{"formula": "the reaction Al(CH3)I* → Al(CH3)* + I* on Cu(111)", "xc": "RPBE//rev-vdW-DF2", "remark": "this method puts whole depositions too far uphill; a bond is so stretched that an adsorbate may be little more than its pieces", "energy of reaction with all species adsorbed separately [eV]": -0.06}
{"formula": "a-GaZnO (Ga:Zn = 1:5)", "case": "Ga atom (neighbours O at 1.83, 1.83, 1.89 and 1.90 Å; nearest metal Ga at 3.15 Å; 4.43 Å from the defect) at an O vacancy holding one H (charge 0; as H on metal; the missing O was bonded to 2 Ga and 1 Zn; nearest metals Ga at 1.8 Å, Ga at 1.8 Å, Zn at 1.9 Å, Zn at 3.3 Å and Zn at 3.4 Å)", "xc": "r²SCAN", "remark": "not checked against measurements; a learned potential made the glass; it may ionize in a larger cell; this method's Ga and In couplings were 30 to 70% too small in two measured radicals; the isotropic part lacks core polarization; this form is never the stable one in HSE06", "isotropic ⁶⁹Ga hyperfine interaction A_iso [MHz]": 52.5, "⁶⁹Ga principal HFCC (smallest in magnitude) [MHz]": 51.0, "⁶⁹Ga hyperfine tensor eigenvalue of second-largest magnitude [MHz]": 51.4, "⁶⁹Ga HFC tensor principal value of greatest magnitude [MHz]": 55.0}
{"formula": "alpha-quartz SiO₂", "case": "nearest-neighbor Zr_Si–Fᵢ pair, charge 0, spin 1/2, about C1 symmetry, nucleus: Zr with 4 O at 1.91 to 2.16 Å and 1 F at 2.07 Å, part of the defect, 2.16 Å from the atom with the most spin", "xc": "PBEsol on HSE06 geometries", "spin-up minus spin-down electron count in the atom's Voronoi cell [electrons]": -0.006}
{"formula": "cobalt substituting for molybdenum next to one hydrogen adatom in free-standing monolayer 2H-MoS₂", "xc": "HSE", "stable charge state at midgap Fermi level [e]": 0.00, "most positive stable charge state [e]": 1, "most negative stable charge state [e]": -1}
{"formula": "non-crystalline Si₂N₂O with 1.7 NH₂, 3.4 OH and 3.4 NH terminations per nm²", "case": "C atom (in C2HF3O2; bonded to 3 F and C) of reacted CF3COOH (inserted into a surface Si-N bond), 0.85 nm⁻² coverage", "xc": "r²SCAN ΔSCF on r²SCAN+rVV10 geometries", "remark": "not checked against measurements; one small patch, and a learned potential made the glass; the surface is metastable, as it has a lower form; other products may be lower", "C 1s core-level shift with respect to C bound to 3 F and another C in gaseous CF₃COOH [eV]": -1.88, "ΔBE_initial-state(C 1s) vs. C bonded to 3 F and C in CF₃COOH(g) [eV]": -0.63, "final-state contribution to the C 1s core-level shift relative to C bonded to 3 F and C in gas-phase CF₃COOH [eV]": -1.25}
{"formula": "cleavage of the Al–P bond by HBr in water for the AlCl₂(H₂O)-PH₂ cluster model of AlP", "case": "microsolvated by 3 additional H2O, c(preassociated etchant) = 1 mol/L, entering ligand first adds to the metal center", "xc": "ωB97M-V/C-PCM//B3LYP-D4", "remark": "this method missed its lab check; includes the metal's uptake of water; the metal may hold too few waters", "reactant-complex free energy at 25 °C, referenced to the free reactants [kJ mol⁻¹]": 5.3, "free energy ΔG at 25 °C of the first activated complex, for transfer of H, taking the separated reactants as zero [kJ mol⁻¹]": 23.9, "free energy of the first intermediate with respect to the isolated reactants, bond intact and no new non-aqua group on the metal, 25 °C [kJ mol⁻¹]": -108.8, "relative free energy of TS2 at 25 °C (Al-Br bond formation, separated reactants taken as zero) [kJ mol⁻¹]": -62.8, "second-intermediate free energy referenced to the free reactants (bond not yet broken, entering group other than water bonded to the metal, 25 °C) [kJ mol⁻¹]": -86.1, "free energy of the third transition state (Al-P bond breaking) with respect to the isolated reactants at 25 °C [kJ mol⁻¹]": -80.3}
{"formula": "rearranged clean β-Si₃N₄(0001) following N → 3 Br substitution at 2.7 sites/nm²", "case": "removal of one surface atom as SiBr4(g), 1.50 nm² surface cell", "xc": "r²SCAN+rVV10", "remark": "not checked against measurements; a rebuilt layer, which a real surface needn't reach; an upper bound", "ΔE_removal at the most favorable site found, with any ligands drawn from the surface [eV]": 2.59}
{"formula": "single F adatom on clean TaC(100)", "xc": "r²SCAN+rVV10", "remark": "not checked against measurements", "ΔE_ads from the free atom (negative = exothermic) [eV]": -5.452}
{"formula": "hydroxyl-terminated β-Ga₂O₃(010), 5.8 terminal OH and 5.8 bridging OH per nm²", "case": "reaction O-InMe(dmp)* + H2O → O-In(OH)(dmp)* + CH4 (co-reactant's ligand exchange; following O-H* + InMe2(dmp) → O-InMe(dmp)* + CH4; the grafted In is bonded to two OH of the surface; dmp = 3-dimethylaminopropyl), 1.37 nm² surface cell", "xc": "RPBE//r²SCAN+rVV10", "remark": "not checked against measurements", "adsorption energy before reaction (negative if bound) [eV]": -0.10, "reaction energy from separated reactants to separated products [eV]": -0.53, "best-site reaction energy including product desorption, from separated reactants to separated products (best of the sites found) [eV]": -1.08, "reaction energy from separated reactants to adsorbed products, before desorption [eV]": -0.43, "product desorption energy [eV]": -0.10}
{"formula": "polar o-ZrO₂ with 12.5% of the cations replaced by Y and 3.12% of the O sites left vacant as compensation", "case": "polar-phase (001) in-plane lattice, ε∥ = -2%, this phase in its lowest-energy epitaxial orientation, single quasirandom Zr₂₈Y₄O₆₂ supercell", "xc": "HSE06 on r²SCAN+rVV10 geometries", "remark": "not checked against measurements", "calculated band-gap energy (counting any defect levels) [eV]": 4.97}
{"formula": "the reactant complex of the gas-phase insertion MoHCp(CO)3 + SiCl2 → Mo(SiHCl2)Cp(CO)3", "case": "singlet", "xc": "r²SCAN-D4//ωB97X-D3(BJ)", "remark": "not checked against measurements", "relative enthalpy ΔH at 298 K (isolated reactants taken as zero) [kJ mol⁻¹]": -47.8}
{"formula": "V_O near the interface of orthorhombic HfO₂ with its (100) face on amorphous SiO₂", "case": "3.0 Å from interface 2 on the orthorhombic HfO₂ side, site coordinated by 4 Hf", "xc": "HSE", "remark": "one site in one model; the defect moves or rebonds away from this site", "total spin magnetisation in charge state +2 [Bohr magnetons]": 0.00, "minimum Hf–Hf distance across the vacancy (q = +2) [Å]": 3.38}
{"formula": "gas-phase dissociative electron attachment e⁻ + La(iPrCp) → La + iPrCp⁻", "xc": "CCSD(T)//ωB97X-D3(BJ)", "remark": "not checked against measurements; a ground state's spin is unsure; spin-contaminated; an atom's spin-orbit lowering may be too small", "thermochemical reaction threshold ΔE(0 K) [eV]": 2.30}
{"formula": "tetragonal SrTiO₃", "case": "point defect Ni_Ti, charge -1, spin 1/2, about C1 symmetry, nucleus: O with 1 Ni at 1.90 Å, 1 Ti at 1.99 Å and 4 Sr at 2.65 to 2.77 Å, 1.9 Å from the atom with the most spin", "xc": "HSE", "remark": "some of the distortion may be the host's own", "spin-up minus spin-down p occupation in the atom's PAW sphere [electrons]": -0.029}
{"formula": "w-AlN", "case": "nearest-neighbor Ca_Al–Hf_Al pair, lowest-energy structure taken separately for each charge", "xc": "HSE", "remark": "not checked against measurements", "Ω_rel at q = 0 [Å³]": 20.0, "formation energy sensitivity to equibiaxial tensile strain in the (001) plane for the defect with charge 0, ∂E_form/∂ε [meV/%]": -501, "formation energy change per unit tensile strain under [100] uniaxial stress, defect charge 0 [meV/%]": -178}
{"formula": "hydroxylated monoclinic ZrO2(-111), with 4.5 bridging OH per nm²", "case": "N atom (bonded to 2 C and Ti, and to Zr of the surface; N-C 1.47 Å, N-Ti 2.05 Å, N-surface Zr 2.38 Å) of intact adsorbed Ti(NMe2)4, coverage 0.75 per nm²", "xc": "r²SCAN on r²SCAN+rVV10 geometries", "remark": "a bond of the surface opens", "ground-state Bader charge of N [e]": -1.29, "Bader charge of N with the core hole (hole charge included) [e]": -1.22, "Bader electron gain ΔN of the adsorbate in response to core ionization (overestimates the transferred charge)": 0.18}